Computed values

Ga2Zn7Ge3O16 in P2, monoclinic
functional: r2SCAN
G-modulus: 80 GPa
modulus of elasticity in tension: 209 GPa

Co2Ga3 in P-3m1
functional: r2SCAN
G-modulus: 76 GPa
modulus of elasticity in tension: 193 GPa

Ir2Co in P6_3/mmc, hexagonal
functional: r2SCAN
G-modulus: 189 GPa
modulus of elasticity in tension: 472 GPa

BaLaTi2N4 in P4mm
functional: r2SCAN
G-modulus: 35 GPa
modulus of elasticity in tension: 97 GPa

W6Zn5Cs4O25 in R3, rhombohedral
functional: r2SCAN
G-modulus: 8 GPa
modulus of elasticity in tension: 20 GPa

Ta3Zn2Tl3O14 in R-3m, rhombohedral
functional: r2SCAN+rVV10
G-modulus: 62 GPa
modulus of elasticity in tension: 165 GPa

Fe3Al3Si2 in P1
functional: r2SCAN
G-modulus: 98 GPa
modulus of elasticity in tension: 241 GPa

B2 InPd
functional: r2SCAN
G-modulus: 35.1 GPa
modulus of elasticity in tension: 96.8 GPa

NiAs-type chromium antimonide
functional: r2SCAN+rVV10
G-modulus: 51 GPa
modulus of elasticity in tension: 126 GPa

AlMoSi in C2, monoclinic
functional: r2SCAN
G-modulus: 129 GPa
modulus of elasticity in tension: 315 GPa

AlLa5BaO2Te in P4/mmm, tetragonal
functional: r2SCAN+rVV10
G-modulus: 29 GPa
modulus of elasticity in tension: 75 GPa

TbNdCs2Te4 in P2/m, monoclinic
functional: r2SCAN
G-modulus: 17 GPa
modulus of elasticity in tension: 42 GPa

Be10MgC4N2 in R-3m, rhombohedral
functional: r2SCAN
G-modulus: 215 GPa
modulus of elasticity in tension: 475 GPa

PtY6Te5 in P-3m1, trigonal
functional: r2SCAN+D4
G-modulus: 30 GPa
modulus of elasticity in tension: 77 GPa

Fe2Au in I4/mmm
functional: r2SCAN
G-modulus: 47 GPa
modulus of elasticity in tension: 128 GPa

CoNbO4 in C2/m
functional: r2SCAN
G-modulus: 81 GPa
modulus of elasticity in tension: 212 GPa

HfScRb2O3N in Pmm2, orthorhombic
functional: r2SCAN+rVV10
G-modulus: 66 GPa
modulus of elasticity in tension: 167 GPa

In4Al4SbAs7 in P2
functional: r2SCAN+rVV10
G-modulus: 35 GPa
modulus of elasticity in tension: 88 GPa

TcSn3HfHg3Ag8Te8Se8 in C2, monoclinic
functional: r2SCAN+rVV10
G-modulus: 10 GPa
modulus of elasticity in tension: 27 GPa

Zr2Ta4Al7 in R-3m
functional: r2SCAN
G-modulus: 99 GPa
modulus of elasticity in tension: 242 GPa

OsLa2Se in R-3m, rhombohedral
functional: r2SCAN
G-modulus: 34 GPa
modulus of elasticity in tension: 88 GPa

Sc3O4F in Cmc21
functional: r2SCAN
G-modulus: 59 GPa
modulus of elasticity in tension: 156 GPa

vanadium dioxide(B)
functional: r2SCAN+U
G-modulus: 63 GPa
modulus of elasticity in tension: 169 GPa

Fe17V2O48P11 in P1, triclinic
functional: r2SCAN+U
G-modulus: 42 GPa
modulus of elasticity in tension: 110 GPa

Sn6HgPbCa20As6Se18 in P-31m, trigonal
functional: r2SCAN+rVV10
G-modulus: 28 GPa
modulus of elasticity in tension: 69 GPa

Magnéli phase V6O11
functional: r2SCAN+U
G-modulus: 97 GPa
modulus of elasticity in tension: 251 GPa

TiInCuS3 in Cmcm, orthorhombic
functional: r2SCAN
G-modulus: 26 GPa
modulus of elasticity in tension: 64 GPa

TlBi6FeGe4Te18 in P-3m1
functional: r2SCAN+rVV10
G-modulus: 9 GPa
modulus of elasticity in tension: 23 GPa

V3YO6 in C2/m, monoclinic
functional: r2SCAN
G-modulus: 77 GPa
modulus of elasticity in tension: 197 GPa

Th3Te in Pbcm
functional: r2SCAN
G-modulus: 23 GPa
modulus of elasticity in tension: 60 GPa

Al33Co14Ti12 in R3m, rhombohedral
functional: r2SCAN
G-modulus: 103 GPa
modulus of elasticity in tension: 250 GPa

In3AlSb2As2 in P2221
functional: r2SCAN+rVV10
G-modulus: 28 GPa
modulus of elasticity in tension: 71 GPa